rhombohedral CsCmS2 in R-3m, No. 166 was studied in r²SCAN+rVV10, where its centroid of the occupied S 3p PDOS (E_VBM = 0) equals -1.55 eV.